compound, space group, theory, result
LaSr3Si8, No. 115, DFT-r2SCAN, D_calc 3.84 g/cc; signed distance to the hull of all other phases (positive above) 3 meV atom⁻¹; cohesive energy of the solid 4.38 eV atom⁻¹; density of states at the Fermi level 0.26 per eV per atom
brannerite-type magnesium metavanadate, No. 12, DFT-r2SCAN, D_calc 3.65 g/cc; signed distance to the hull of all other phases (positive above) 13 meV atom⁻¹; cohesive energy of the solid 5.78 eV atom⁻¹
Ba3C4N2, No. 14, DFT-r2SCAN, D_calc 4.55 g/cc; signed distance to the hull of all other phases (positive above) -37 meV atom⁻¹; cohesive energy of the solid 5.66 eV atom⁻¹
PtAg4H, R-3m, r²SCAN+D4, D_calc 11.55 g/cc; signed distance to the hull of all other phases (positive above) 103 meV atom⁻¹; density of states at the Fermi level 0.29 per eV per atom